Simulation summary

crystal & case & functional & remark & core-level Pd 3d5/2 binding energy (from the Fermi level, calibrated to one measured line) [eV] & core-level Pd 3d5/2 binding-energy shift (relative to the substrate's own line) [eV] & initial-state part of the Pd 3d5/2 shift (relative to the substrate's own line) [eV] & final-state (screening) part of the Pd 3d5/2 shift (relative to the substrate's own line) [eV] \\
\hline
clean Pd(111) surface & surface Pd atom (bonded to 9 Pd, and to 2 C of the adsorbate; 0.3 Å above the adsorbate-free surface's top heavy atom) beside intact adsorbed Ru(EtCp)2, adsorbed at a surface density of 0.95 × 10¹⁴ per cm² & r2SCAN ΔSCF on r2SCAN+rVV10 geometries & its lab check passed, but had no case like this; partly dissociated, with a bond stretched by over 18% & 335.65 & 0.56 & 0.19 & 0.37 \\